compound & symmetry & case & method & total magnetic moment per atom [μ_B/atom] & expt. \\
\hline
MnAl & Imma & spins ferromagnetic & optB86b-vdW & 0.64 & - \\
MgFeIrSn & No. 216 & - & WC & 0.12 & - \\
triiron tetraselenide (Fe3Se4) & No. 176 & keeping the Ti3Se4 lattice & PBEsol & 0.76 & unstrained Fe3Se4 (ordered NiAs type, C2/m): saturation moment per atom 0.0986 μB \\
C10H24N2NiO6 & C2 & at 2 GPa & r2SCAN+rVV10 & 0.05 & - \\
Fe5Al3 & No. 65 & +1.5% [001] uniaxial strain, lateral dimensions fixed & BEEF-vdW & 0.94 & - \\
ferberite (ferrous tungstate) & - & +2.25% biaxial strain parallel to (001), zero out-of-plane strain & MVS & 0.67 & - \\
FeTe & Cmcm & - & r²SCAN & 0.00 & - \\
Ni3Fe & No. 47 & - & PBEsol+SOC & 1.11 & Ni3Fe (Cu3Au type, Pm-3m): saturation moment per atom 1.2 μB (0 K, ordered state) \\